First-principles data

ωB97X-D3(BJ) gives gaseous RuH(GeH3)(CH3)Cp(CO) a dipole moment of 3.35 D. ωB97M-V without VV10//ωB97X-D3(BJ) predicts that gaseous TaCl4(hfac) (name: tetrachloro(hexafluoroacetylacetonato)tantalum) has a dipole moment of 2.12 D. rev-vdW-DF2 gives gaseous Ga2(C12H27O4Si)2(Me)4 (C12H27O4Si has SMILES CC(C)(C)O[Si]([O-])(OC(C)(C)C)OC(C)(C)C) (from the crystal with space group Pnn2, 2 formula units per primitive cell, hypothetical packing copied from the Al analogue) a dipole moment of 1.24 D, a mean Ga–O bond distance of 2.009 angstrom and a mean Ga–C bond distance of 1.967 angstrom. ωB97M-V without VV10//ωB97X-D3(BJ) predicts that gaseous Co(CO)2(NO)(py) (name: dicarbonyl(nitrosyl)(pyridine)cobalt) (remark: spin-contaminated) has a dipole moment of 6.65 D.